First-principles data

formula & space group & case & theory & remark & result \\
\hline
clean monoclinic HfO$_2$(001) surface & - & C atom (in C4H10Al; bonded to 2 H, C and Al) of reacted AlEt3 (split into C4H10Al (on Hf and O) and C2H5 (on Hf)), 0.95 nm⁻² coverage & r²SCAN ΔSCF on r²SCAN+rVV10 geometries & its lab check passed, but had no case like this; the surface is metastable, as it has a lower form; other products may be lower & C 1s binding energy (referenced to the vacuum level of the adsorbate-free surface, calibrated to one measured line) 288.81 eV \\
otherwise H-terminated Si(110) & - & band of the Si-H stretch of SiH bonded to three Si (4 modes per cell) beside the reacting site before the step BCl3(g) → BCl2* + Cl* (at two bonded surface atoms (bare Si and bare Si)), lateral cell size 1.3 nm² & r²SCAN+rVV10 & - & ν̃_harm of the band's lowest-wavenumber component 2138 cm⁻¹; harmonic frequency ω of the band's highest-frequency mode 2157 cm⁻¹ \\
amorphous InGaZnO4 & - & reaction Zn-O + H2 → Zn-H + H-O of one molecule with one Zn-O bond, at one 1.97 Å bond picked for a low transition state, with the attacked Zn bonded to 4 O, and the leaving O to 2 Zn and 2 In at angles of 84°, 113° and 166° to the bond & transition-state theory on r²SCAN+rVV10 & not checked against measurements; a learned potential made the glass; reducing the cations instead may be far more favourable; no tunnelling or back reaction & log10 prefactor (s⁻¹, incl. ZPE term, 25 °C) 12.7; log10 prefactor (s⁻¹, incl. ZPE term, 400 °C) 12.4; log10 prefactor (s⁻¹, incl. ZPE term, 900 °C) 12.2 \\
an extra Ni atom in amorphous InGaZnO4 & - & mean over cells' lowest sites & PBEsol on r²SCAN geometries & not checked against measurements; a learned potential made the glass & E(2+/3+) - E$_{VBM}$ 0.69 eV \\
monoclinic ZrO2 & P21/c & Ni on Zr's site, charge +2, spin 1, about C1 symmetry, nucleus: O with 1 Ni at 2.00 Å and 3 Zr at 2.19 to 2.66 Å, 2.93 Å from the atom with the most spin & HSE06 & a lower, rearranged state exists & site-projected net spin of p character (PAW sphere) 0.074 electrons \\
polar Pca2₁ phase of Hf$_{0.5}$Zr$_{0.5}$O$_2$ with 6.25 cat.% Al and 6.25 cat.% Ta & - & (001)-oriented film at 0% biaxial strain, single Hf$_{14}$Zr$_{14}$Al$_2$Ta$_2$O$_{64}$ special quasirandom structure, lowest unconstrained polarization-switching path found for 32 formula units & r²SCAN+rVV10 & not checked against measurements & barrier height for polarization switching 31.6 meV per formula unit \\
β-Si$_3$N$_4$(0001) covered with NH$_2$ (6.0 nm⁻²) and NH (6.0 nm⁻²) & - & band of the antisymmetric N-H stretch of weakly hydrogen-bonded NH2 bonded to Si (one mode per cell) at the reacting site before the step N-H* + B2H6 → N-B2H5* + H2, lateral cell size 1.5 nm² & PBEsol & not checked against measurements; rough, from few k-points & total in-plane IR intensity per cell (both components added) 36 km/mol \\
2H-MoS2 & P63/mmc & Re on Mo's site next to Se on S's site, 2H polytype, at the measured lattice, charge +1, atom: Re with 5 S at 2.38 Å and 1 Se at 2.50 Å, part of the defect & r²SCAN ΔSCF & such values missed their lab check, which had only other elements; the frozen core may make Re's shifts too large & Re 4f core-level shift with respect to Re_Mo in the +1 charge state -0.09 eV; Re 4f BE shift due to initial-state effects, relative to the Re-on-Mo defect at q = +1 -0.08 eV; core-hole screening contribution to the Re 4f binding-energy shift with respect to substitutional Re_Mo with charge +1 -0.01 eV \\
isolated Rh adatom at the A-type step (square microfacet) of Pd(111) & - & - & r²SCAN+rVV10 & this method missed its lab check on barriers; the adatom is metastable, as it's lower once it enters or rearranges the surface; the slab's magnetism may be an artefact & hopping activation energy on the upper side of the step, on the terrace 0.051 eV; diffusion barrier for hopping along the lower step edge 0.579 eV; downhill hopping barrier across the step, from the upper edge 0.638 eV; Ehrlich–Schwöbel barrier via hopping (saddle-point energy at the step minus that on the terrace) 0.674 eV; downhill exchange barrier at the step, from the upper edge 0.083 eV; E$_{ES}$ (exchange), descent saddle relative to terrace saddle 0.119 eV \\
clean Cu(111) surface & - & one impact of a neutral 50 eV Ar atom, incidence along the surface normal, impact parameters of 1.39 Å and 1.43 Å with respect to two first-layer Cu atoms, surface temperature 0 K, depth counted downward from the top host atom & r²SCAN molecular dynamics & one trajectory, not a mean & increase in potential energy at t = 0.8 fs -0.03 eV; increase in potential energy at t = 5 fs 0.01 eV; increase in potential energy at t = 9.2 fs 0.37 eV; increase in potential energy at t = 13.4 fs 1.92 eV; increase in potential energy at t = 17.8 fs 7.60 eV; increase in potential energy at t = 22.7 fs 20.72 eV \\
additional zinc atom in an amorphous SiOCN matrix containing 11% hydrogen & - & net charge +1, Fermi energy at midgap, cell average over ground-state sites & DD-PBE0 on r²SCAN geometries & not checked against measurements; the glass is a bond-switching model & solution energy relative to a free Zn atom 0.68 eV \\
iridium silicide (IrSi) & Pnma & freestanding (001) thin film (t = 1.88 nm), 24 atomic layers, Si termination top and bottom, bulk-truncated d$_{12}$(Si–Ir) = 0.89 Å & PBEsol + non-self-consistent spin-orbit coupling on rescaled r²SCAN geometries & - & density of states at the Fermi level 0.433 states/(eV atom) \\
amorphous multicomponent oxide with In, Ga and Zn cations in a mole ratio of 4:1:1 & - & In atom (bonded to 4 O and 1 H; to 5 O without the defect; 2.12 Å from the defect) at an O vacancy holding two H (charge +2; as one H on metal and a hydroxyl; the missing O was bonded to 3 In; nearest metals In at 2.1 Å, In at 2.1 Å, In at 2.2 Å, In at 3.0 Å and In at 3.5 Å) & r2SCAN & not checked against measurements; a learned potential made the glass; the structure isn't a minimum in HSE06; without the cell's charged background, about 0.2 eV higher per unit of positive charge; with the core hole its sign may differ & initial-state In 1s core-level shift (CLS) from the mean In binding energy in the defect-free film 0.48 eV; initial-state indium 1s core-electron binding energy minus that of the same atom without the defect 0.62 eV \\
bare diamond(100), with symmetric dimers (2×1) & - & C atom (in CH2AlCl; bonded to 2 H and Al, and to C of the surface) of reacted AlMe2Cl (split into CH2AlCl (on C), CH3 (on C) and H (on C)), coverage 0.99 per nm² & PBEsol ΔSCF on r²SCAN+rVV10 geometries & not checked against measurements; other products may be lower & C 1s binding energy shift relative to C bonded to 3 H and Al in gas-phase AlMe2Cl -0.61 eV \\
beta-Ga2O3 & C2/m & F on O's site next to Zn on Ga's site, charge +1, spin 1/2, on the Ga site with 4 O at a mean 1.84 Å and the O site with 3 Ga at a mean 1.91 Å, about C1 symmetry, nucleus: F with 1 Zn at 2.02 Å and 2 Ga at 2.07 to 2.10 Å, part of the defect, 3.1 Å from the atom with the most spin & HSE06 & - & ∫(ρ↑ − ρ↓) dV over the atom's Voronoi cell 0.000 electrons; site-projected net spin of p character (PAW sphere) 0.001 electrons \\
tetrakis(dimethylamino)titanium on the bare (111) face of Al & - & 0.91 intact molecules per nm² & r²SCAN+rVV10 & partly dissociated, with a bond stretched by over 18% & deformation energy of the substrate 0.57 eV; E(adsorbate in adsorbed geometry) − E(relaxed free adsorbate) 3.31 eV; interaction energy between the deformed adsorbate and the deformed surface -5.15 eV; nonlocal dispersion component of E$_{ads}$ -0.85 eV \\
amorphous In-Ga-Zn oxide (In:Ga:Zn = 1:2:1) & - & O atom (bonded to 2 In, 1 Ga and 1 Zn; to 1 In, 1 Ga and 1 Zn without the defect; 3.73 Å from the defect) at interstitial H (charge -1; as a hydroxyl; nearest metals In at 2.5 Å, Zn at 2.6 Å, In at 2.7 Å, In at 2.7 Å and Zn at 2.8 Å) & LAK on r²SCAN geometries & such values missed their lab check; a learned potential made the glass; it may ionize in a larger cell; metals trap two of the electrons, and in HSE06 such forms are almost never as stable as charge +1; includes a lasting rearrangement of the glass & C_Q (e²qQ/h) of ¹⁷O 3.48 MHz \\
TaCl$_5$ adsorbed on a bare AlN(10$\bar{1}$0) slab & - & coverage 1.08 per nm², reacted: split into TaCl4 (on Al and N) and Cl (on Al), 1 Ta-Cl bond opened & ωB97M-V//r²SCAN+rVV10 & not checked against measurements; other products may be lower & adsorption energy with surface reaction, referenced to the gas-phase molecule (exothermic negative) -6.19 eV \\
Nb2N & P-31m & interstitial F, under 1 bar each of HF and H2, if no compound forms & RPBE on rescaled r²SCAN geometries & not checked against measurements & log10 of the equilibrium concentration of dissolved F in atoms per host atom at 100 °C -40.7; log10 of the equilibrium concentration of dissolved F in atoms per host atom at 400 °C -24.8; log10 of the equilibrium concentration of dissolved F in atoms per host atom at 800 °C -17.3 \\
Ge–Si bond-breaking reaction in the etching of SiGe by aqueous OH⁻ with N(CH$_3$)$_4$⁺, modeled by the Ge(OH)$_3$-SiH$_3$ cluster & - & 3 extra explicit H2O, [preassociated etchant] = 1 M, associative mechanism & LC-ωPBE-D3(BJ)/SMD//B3LYP-D4 & this method missed its lab check & Gibbs free energy of the reactant complex relative to the separated reactants at 25 °C -7.4 kJ mol⁻¹; ΔG of TS1 for Ge-O bond formation at 25 °C with respect to the separate reactants 27.6 kJ mol⁻¹; Gibbs energy change from the separated reactants to the first intermediate (adduct) at 25 °C 6.6 kJ mol⁻¹; G$_{rel}$(TS2) at 25 °C (Ge–Si bond rupture, isolated reactants = 0) 87.1 kJ mol⁻¹; free energy of intermediate 2, with the bond cleaved and a new group on the centre, relative to the isolated reactants at 25 °C 81.6 kJ mol⁻¹; free energy of the H-transfer transition state TS3 relative to the isolated reactants at 25 °C 83.0 kJ mol⁻¹ \\
Mo & Im-3m & ordered alloy with In on 1 of 16 Mo sites, neutral Mo15In cell of symmetry Pm-3m, in tension along [100], other stresses relaxed & r2SCAN & - & d(Mo–Mo) (most elongated Mo–Mo bond, tensile strain ε = 0%) 3.238 Å; d(Mo–Mo) (most elongated Mo–Mo bond, tensile strain ε = 1%) 3.274 Å; d(Mo–Mo) (most elongated Mo–Mo bond, tensile strain ε = 2.5%) 3.330 Å; d(Mo–Mo) (most elongated Mo–Mo bond, tensile strain ε = 5%) 3.426 Å; d(Mo–Mo) (most elongated Mo–Mo bond, tensile strain ε = 7.5%) 3.523 Å; d(Mo–Mo) (most elongated Mo–Mo bond, tensile strain ε = 10%) 3.620 Å \\
clean NiAl(110) surface & - & ordered monolayer of the carboxylic acid C13H23F3O2 (R-COOH → RCOO* + ½ H2, R = 12,12,12-trifluorododecyl), 2.89 molecules/nm², 1 per cell & rev-vdW-DF2 & not checked against measurements & ΔE$_{rxn}$ per molecule (vs uncoated surface + gas, negative if favourable) -2.46 eV; reaction energy per unit area relative to the uncoated surface and gas-phase molecules (negative = favorable) -7.1 eV/nm²; work function of the unfunctionalized surface 4.92 eV \\
BN & F$\bar{4}$3m & B recoil, 4-fold coordinated by N, 184 atoms in the cell, 0 K, knock-on direction ≈3° from [111] and 3° from an outward bond vector, N atom 1.6 Å ahead and 0.1 Å off that line, one run with recoil energy 39.1 eV & r²SCAN molecular dynamics & - & kinetic energy of the primary knock-on atom at 2.13 fs 29.16 eV; kinetic energy of the primary knock-on atom at 3 fs 14.91 eV; kinetic energy of the primary knock-on atom at 4.51 fs 0.35 eV; kinetic energy of the primary knock-on atom at 6.9 fs 2.45 eV; kinetic energy of the primary knock-on atom at 10.52 fs 4.08 eV; kinetic energy of the primary knock-on atom at 15.48 fs 4.23 eV \\
wurtzite ZnO(0001) capacitor with Re(0001) electrodes under short-circuit boundary conditions & - & thickness 8 cation planes, hcp Re electrodes strained to the film's lattice, monodomain & r²SCAN+rVV10 & not checked against measurements & mean bulk cation–anion polar displacement along the out-of-plane direction 0.63 Å \\
amorphous In-Ga-Zn oxide (In:Ga:Zn = 2:1:2) & - & O atom (neighbours Ga at 1.89 Å (which has 5 O), Zn at 1.90 Å (4 O), Zn at 1.91 Å (5 O); 3.95 Å from the defect) at an O vacancy (charge 0; the missing O was bonded to 1 In and 3 Zn; nearest metals Zn at 1.5 Å, In at 1.9 Å, Zn at 2.3 Å, Zn at 2.5 Å and Zn at 3.7 Å) & HSE06 ΔSCF on r²SCAN geometries & not checked against measurements; a learned potential made the glass & ΔE$_B$(O 1s) with respect to the pristine-film O average -0.48 eV \\
interstitial Ge atom close to the interface of HfO$_2$/SiO$_2$ with Si$_{0.75}$Ge$_{0.25}$(001) pseudomorphically strained to Si & - & 0.9 Å into the Si0.75Ge0.25 from interface 4, the lower (001) face of Si0.75Ge0.25 against SiO2, bonded to 3 O at charge +2, bonded to 2 Si at charge -1 & HSE06 & one site in one model & integrated spin density in charge state 0 0.00 μB; nearest-neighbour distance of the Ge atom (Ge–Si), q = 0 2.306 Å; intrinsic atomic orbital charge, Ge atom, q = 0 -0.34 e \\
titanium boride (TiB$_2$) & P6/mmm & N$_\text{i}$ diffusion, highest-energy TS for 3D migration, N neighbors: 2 B & r2SCAN & - & shortest N-B interatomic distance 1.38 Å; separation of the nitrogen atom from the closest ideal N-neighboring boron lattice site 0.97 Å; nitrogen hopping distance 1.08 Å \\
fluorinated m-HfO$_2$($\bar{1}$11), F areal density 18.3 × 10¹⁴ cm⁻² & - & reaction Hf* + 4 F* + 3 HCl(g) → Hf vacancy + HfFCl3(g) + 3 HF(g) at a top Hf atom (originally bonded to 6 F; already out on the surface, 6.3 Å from its lattice site), reconstructed surface, 1.31 nm² cell & ωB97M-V//r²SCAN+rVV10 & r2SCAN+rVV10 missed its lab check on which materials etch; the surface has many rebuilt forms, and lower ones may exist; the surface is metastable, as it has a lower form & net reaction energy per atom removed 3.15 eV \\
Co & P6$_3$/mmc & relaxed (0001)[1$\bar{1}$00] shear, constant hydrostatic P = 4 GPa, stress and strain measured from the pressurized state & PBEsol & - & true shear stress τ at γ = 1.4% 1.65 GPa; true shear stress τ at γ = 3.5% 4.05 GPa; true shear stress τ at γ = 7% 7.36 GPa; true shear stress τ at γ = 8.8% 8.27 GPa; true shear stress τ at γ = 9.5% 8.37 GPa; true shear stress τ at γ = 10.5% 8.20 GPa \\
Y-O bond scission in Y(OH)$_2$(H$_2$O)-OSi(OH)$_3$ (Y silicate cluster model) by H$_2$O$_2$ in water without O-O bond cleavage & - & 3 additional explicit waters, etchant concentration 1 mol/L, via initial coordination of the entering group to the metal & r²SCAN-D4/SMD//B3LYP-D4 & this method missed its lab check; the change with temperature is unreliable; the metal has fewer neighbors than in many solids, so may react far more easily than its film; the metal may hold too few waters; ωB97M-V's barriers on metals are below measured ones; forms with a further bridge, which can be much lower, were left out & log10(k$_{Eyring}$/s⁻¹) per bond at 80 °C with 1 mol/L etchant 8.2 \\
initially bare Rh(111), after adsorbing 12.1 N per nm² & - & reaction N(g) → N(surface), 0.75 nm² cell & RPBE//r²SCAN+rVV10 & r2SCAN+rVV10 missed its lab check; a rebuilt layer, which a real surface needn't reach; r2SCAN+rVV10's magnetism here may be an artefact & average reaction energy from zero to this coverage -4.27 eV \\
sphalerite-structure GaN:(Be,Zr) with 16.7 at.% Be and 16.7 at.% Zr relative to all cations & - & stress-free, Ga$_{32}$Be$_8$Zr$_8$N$_{48}$ SQS supercell, one configuration & HSE06 on r²SCAN+rVV10 geometries & not checked against measurements; sensitive to the k-mesh or electronic state & total energy difference with respect to the wurtzite phase 32.2 meV per formula unit \\